DFT results

When SrTaPt (space group P4/nmm) is calculated with GGA-PBEsol (remark: doubtful: two programs disagree under PBEsol), the ρλ figure of merit for c-axis transport is 45.21 10⁻¹⁶ Ω m².

When Ta$_5$Zn (space group P$\bar{6}$2m) is calculated with GGA-PBEsol, the ρλ figure of merit for c-axis transport is 8.489 10⁻¹⁶ Ω m².

When Ag$_5$Sn (space group R32) (lattice fixed to that of Pd$_5$Sn) is calculated with GGA-PBEsol, the ρλ figure of merit for c-axis transport is 15.24 10⁻¹⁶ Ω m².

We ran r²SCAN on AgCuAl$_2$ (space group R3m) and found that its ρλ figure of merit for c-axis transport is 11.36 10⁻¹⁶ Ω m².

When Pd2CdCu3 (space group P4/mmm) is calculated with GGA-PBEsol, the ρλ figure of merit for c-axis transport is 14.07 10⁻¹⁶ Ω m².

When CaCuAl (space group P4/nmm) is calculated with r²SCAN, the ρλ figure of merit for c-axis transport is 36.15 10⁻¹⁶ Ω m².

When LaScSi (space group P4/nmm) is calculated with r²SCAN, the ρλ figure of merit for c-axis transport is 14.08 10⁻¹⁶ Ω m².

We ran r²SCAN on Mg2AuAg (space group P4/mmm) and found that its ρλ figure of merit for c-axis transport is 9.399 10⁻¹⁶ Ω m².

We ran r²SCAN on Y$_2$Al (space group I4/mcm) and found that its ρλ figure of merit for c-axis transport is 11.81 10⁻¹⁶ Ω m².

When Pd$_2$AgZn (space group P4/mmm) is calculated with GGA-PBEsol, the ρλ figure of merit for c-axis transport is 10.77 10⁻¹⁶ Ω m².

We ran r²SCAN on CaSc$_2$AlO (space group P4/mmm) and found that its ρλ figure of merit for c-axis transport is 26.61 10⁻¹⁶ Ω m².

When Ti$_3$InSi$_2$ (space group P4/mmm) (lattice fixed to that of Ti$_3$InAl$_2$) is calculated with r²SCAN, the ρλ figure of merit for c-axis transport is 32.79 10⁻¹⁶ Ω m².

We ran r²SCAN on Al$_4$ZnGa (space group P4/mmm) (lattice fixed to that of Mg$_4$ZnGa) and found that its ρλ figure of merit for c-axis transport is 6.410 10⁻¹⁶ Ω m².

We ran GGA-PBEsol on W$_2$Si (space group I4/mcm) and found that its ρλ figure of merit for c-axis transport is 6.315 10⁻¹⁶ Ω m².

We ran WC on CdGa (space group P$\bar{6}$m2) (lattice fixed to that of MgGa) and found that its ρλ figure of merit for c-axis transport is 6.358 10⁻¹⁶ Ω m².

We ran GGA-PBEsol on Pt3Ge2 (space group P-3m1) (remark: doubtful: the cells may differ in a second way, such as a distortion that only some of them made, so their differences needn't come from the stated change) and found that its ρλ figure of merit for c-axis transport is 12.44 10⁻¹⁶ Ω m².